Computed values

HSE06 hybrid DFT run on N-vacancy defect near the interface between HfO2 and GaN(0001), 1.5 Å into the GaN from interface 1, the Ga face, (0001), of GaN against HfO2, at a site bonded to 4 Ga (remark: one site in one model; not converged with the cell's size; this method missed its lab check) finished: defect effective U parameter centered on charge state -1 = 1.19 eV, defect effective U parameter centered on charge state -2 = -0.08 eV
r2SCAN meta-GGA run on near-interface V_In at the cation-terminated In0.5Ga0.5As(001)/Al2O3 interface, 9.3 Å into the In0.5Ga0.5As from interface 2, the lower cation-terminated (001) face of In0.5Ga0.5As against Al2O3, at a site bonded to 4 As (remark: one site in one model; the same calculation in HSE06 missed its lab check) finished: defect effective U parameter centered on charge state -2 = 0.28 eV
r2SCAN meta-GGA run on N-on-O substitutional defect near the amorphous Al2O3/amorphous InGaZnO4 heterointerface, 2.6 Å into the amorphous Al2O3 from interface 2, at a site bonded to 2 Al (remark: one site in one model; its depth differs with its charge; the same calculation in HSE06 missed its lab check) finished: defect effective U parameter centered on charge state 0 = 0.92 eV
r2SCAN meta-GGA run on a Ga vacancy near the interface of SiO2 on the polar faces of GaN, 3.9 Å into the GaN from interface 2, the N face, (000-1), of GaN against SiO2, at a site bonded to 4 N (remark: one site in one model; the defect moves or rebonds away from this site; not converged with the cell's size; an unsure charge correction; the same calculation in HSE06 missed its lab check) finished: defect effective U parameter centered on charge state +3 = 0.98 eV, defect effective U parameter centered on charge state +2 = -0.07 eV
HSE06 hybrid DFT run on interstitial O near the interface of SiO2 on Si3N4, 1.4 Å into the amorphous Si3N4 from interface 2, bonded to 2 Si at charge +2, bonded to 2 Si at charge -2 (remark: one site in one model; includes a wider rearrangement of the stack; its depth differs with its charge; this method missed its lab check) finished: defect effective U parameter centered on charge state 0 = 1.53 eV
HSE06 hybrid DFT run on hydrogen interstitial near the interface between orthorhombic Hf0.5Zr0.5O2(100) and amorphous Al2O3, 3.5 Å into the amorphous Al2O3 from interface 1, bonded to 1 O at charge +1, bonded to 2 Al at charge -1 (remark: one site in one model; its depth differs with its charge; this method missed its lab check) finished: defect effective U parameter centered on charge state 0 = -3.28 eV
HSE06 hybrid DFT run on V_O near the GeO2/Ge(110) interface, 4.4 Å into the amorphous GeO2 from interface 1, at a site bonded to 2 Ge (remark: one site in one model; this method missed its lab check) finished: defect effective U parameter centered on charge state +1 = -1.24 eV
r2SCAN+rVV10 run on W_Hf near the a-HfO2/monolayer WS2 interface, 5.7 Å into the amorphous HfO2 from interface 1, at a site bonded to 6 O (remark: one site in one model; the same calculation in HSE06 missed its lab check) finished: defect effective U parameter centered on charge state +1 = 0.59 eV
TASK run on Si_C near the 4H-SiC(1-100)/SiO2 interface, 0.2 Å into the amorphous SiO2 from interface 2, at a site bonded to 1 O + 3 Si (remark: one site in one model; the same calculation in HSE06 missed its lab check) finished: defect effective U parameter centered on charge state -1 = 0.34 eV
r2SCAN+rVV10 run on O vacancy near the interface of an amorphous Al2O3 layer on a MoS2 monolayer, 2.1 Å into the amorphous Al2O3 from interface 1, at a site bonded to 3 Al (remark: one site in one model; a nearby site is lower; a lower state of another sort isn't counted; includes a wider rearrangement of the stack; not converged with the cell's size; an unsure charge correction; a lower structure may be missing; the same calculation in HSE06 missed its lab check) finished: defect effective U parameter centered on charge state +1 = -0.33 eV
r2SCAN meta-GGA run on a Si vacancy near the interface of Al2O3 on 4H-SiC(0001), 4.0 Å into the 4H-SiC from interface 2, the C face, (000-1), of 4H-SiC against Al2O3, at a site bonded to 4 C (remark: one site in one model; the defect moves or rebonds away from this site; includes a wider rearrangement of the stack; involves a charge that breaks a bond of the interface's own; not converged with the cell's size; a broken-symmetry spin state; the same calculation in HSE06 missed its lab check) finished: defect effective U parameter centered on charge state -1 = -0.37 eV, defect effective U parameter centered on charge state -2 = -0.94 eV
r2SCAN meta-GGA run on an As vacancy near the interface of HfO2 on GaAs(110), 0.9 Å into the GaAs from interface 1, the upper (110) face of GaAs against HfO2, at a site bonded to 3 Ga + 1 Hf (remark: one site in one model; includes a wider rearrangement of the stack; not converged with the cell's size; the same calculation in HSE06 missed its lab check) finished: defect effective U parameter centered on charge state +2 = -1.05 eV, defect effective U parameter centered on charge state +1 = 1.54 eV, defect effective U parameter centered on charge state 0 = -0.26 eV
TASK run on oxygen vacancy (V_O) close to the interface between amorphous ZrO2 and amorphous Al2O3, 1.9 Å into the amorphous Al2O3 from interface 1, at a site bonded to 3 Al (remark: one site in one model; includes a wider rearrangement of the stack; not converged with the cell's size; a lower structure may be missing; the same calculation in HSE06 missed its lab check) finished: defect effective U parameter centered on charge state +1 = -1.44 eV
HSE06 (relaxed in HSE06) run on interstitial O in amorphous In-Ga-Zn oxide (In:Ga:Zn = 2:1:1), at a site where it rests at charge 0 as a peroxide ion, with O bonded to Ga at 2.01 Å, In at 2.18 Å, and O bonded to In at 2.20 Å, In at 2.21 Å, In at 2.60 Å (remark: a learned potential made the glass; not checked against measurements, and a related check on crystals missed; one site in one model; includes a lasting rearrangement of the glass) finished: effective Hubbard correlation energy U of the defect = -0.89 eV
HISS run on O vacancy near the o-HfO2(100)/a-Al2O3 interface, 3.9 Å into the amorphous Al2O3 from interface 2, at a site bonded to 3 Al (remark: one site in one model; a nearby site is lower; a lower state of another sort isn't counted; includes a wider rearrangement of the stack; not converged with the cell's size; a lower structure may be missing; the same calculation in HSE06 missed its lab check) finished: defect effective U parameter centered on charge state +1 = -1.18 eV
r2SCAN meta-GGA run on N-on-O substitutional defect near the amorphous HfO2/amorphous In3GaZn2O8 heterointerface, 0.5 Å into the amorphous In3GaZn2O8 from interface 1, at a site bonded to 1 Ga + 1 Hf + 1 Zn (remark: one site in one model; includes a wider rearrangement of the stack; not converged with the cell's size; its depth differs with its charge; the same calculation in HSE06 missed its lab check) finished: defect effective U parameter centered on charge state +4 = -0.62 eV, defect effective U parameter centered on charge state +3 = 0.44 eV